Computed values

We ran r2SCAN on ordered Ca₃GeSe₁.₅S₂.₅ (space group Cm) and found that its electron effective mass m* is 0.28 m0.